DFT results

Task: estimate the r2SCAN on HSE06 geometries result for Cd on Mg's site in MgO [Fm-3m] (charge +1, spin 1/2, about D2h symmetry, nucleus: Mg with 6 O at 2.06 to 2.15 Å, 2.15 Å from the atom with the most spin, mean of 4 alike).
Answer: e²qQ/h for ²⁵Mg 1.47 MHz and spin density integrated over the atom's Voronoi cell -0.003 electrons